Within PBEsol ΔSCF on r2SCAN+rVV10 geometries, a Hf atom (in HfI2; bonded to 2 I, and to 3 O of the surface) of the adsorbed product of the step O-H* + O-HfI3* → (O)2HfI2* + HI (earlier: HfI4 binds at O-H and loses I as HI) on hydroxylated m-HfO₂(1̄11) slab with 2.3 singly coordinated and 2.3 bridge-bonded OH groups per nm² of surface (coverage 0.76 per nm²) (remark: its lab check passed, but had no case like this; the product may have lower forms; less sure for a transition metal in a compound) is found to have a binding energy offset of the hafnium 4f7/2 photoemission peak from the substrate's own peak of -0.23 eV.